Simulation summary

The N_i–Y_Al center in wurtzite aluminum nitride (charge 0, spin 1/2, about Cs symmetry, nucleus: Al with 5 N at 1.88 to 1.91 Å, 1.9 Å from the atom with the most spin) was studied in DD-PBE0 on HSE06 geometries (remark: the isotropic part lacks core polarization), where its isotropic component of the aluminum-27 hyperfine interaction equals -11.8 MHz and its axial part b of the aluminum-27 hyperfine interaction (A∥ = A_iso + 2b) equals 0.99 MHz. Within r2SCAN on HSE06 geometries, the H_i–Zr_Al center in sapphire (aluminum oxide) (charge +1, spin 1/2, about C1 symmetry, nucleus: Al with 6 O at 1.88 to 1.94 Å and 1 H at 1.95 Å, 1.95 Å from the atom with the most spin) (remark: this charge is never the stable one; the isotropic part lacks core polarization) is found to have an isotropic component of the aluminum-27 hyperfine interaction of -13.3 MHz and an axial part b of the aluminum-27 hyperfine interaction (A∥ = A_iso + 2b) of 0.62 MHz.